Formula  Symmetry  Case  Functional  Result
Mg2ScPd3  P4/mmm  +3% uniaxial strain along [110], other dimensions held  PET-OMAD-S (machine-learned potential)  lowest zone-centre optic mode frequency (negative when imaginary) 78.99 cm⁻¹
MoCuAl  P4/nmm  -  MACE-MPA-0 (machine-learned potential)  lowest zone-centre optic mode frequency (negative when imaginary) 99.96 cm⁻¹
Ti3Fe2Ga  P4/mmm  -  MACE-MPA-0 (machine-learned potential)  lowest zone-centre optic mode frequency (negative when imaginary) 96.41 cm⁻¹
Nb2Ni  I4/mcm, tetragonal  biaxially strained by +1.6% in the (100) plane  r2SCAN  lowest zone-centre optic mode frequency (negative when imaginary) 93.01 cm⁻¹
Ti2CoAl3  P4/mmm, tetragonal  in the Mn2CoAl3 lattice  r2SCAN  lowest zone-centre optic mode frequency (negative when imaginary) 182.4 cm⁻¹
infinite-layer CaCuO2  -  ε_biax = +3% in the (100) plane, all other strains zero  r2SCAN  lowest zone-centre optic mode frequency (negative when imaginary) 91.69 cm⁻¹
Mg2Zn3Al  R-3m, rhombohedral  -  HSE06  lowest zone-centre optic mode frequency (negative when imaginary) 71.57 cm⁻¹
Si6CSn2Ge3  C2, monoclinic  -  BEEF-vdW  lowest zone-centre optic mode frequency (negative when imaginary) 74.60 cm⁻¹
BaAu2SiTe3Se  P1, triclinic  [100] axis strained uniaxially by -1.6%  PBEsol  lowest zone-centre optic mode frequency (negative when imaginary) 23.36 cm⁻¹
Cd4Zn3S5Te2  R3m, rhombohedral  -  PET-OMat-S+D3(BJ) (machine-learned potential)  lowest zone-centre optic mode frequency (negative when imaginary) 16.20 cm⁻¹
Mn2PtGe  P4/mmm, tetragonal  [100] axis strained uniaxially by -1.2%  HSE06  lowest zone-centre optic mode frequency (negative when imaginary) 86.08 cm⁻¹
BaRaCaSeO6  F-43m, cubic  in the BaRaCaTeO6 lattice  PBEsol+D3(BJ)  lowest zone-centre optic mode frequency (negative when imaginary) 94.21 cm⁻¹; direction-averaged optical dielectric constant 4.270; direction-averaged n(0) 2.066; signed birefringence (nε − nω) 0.000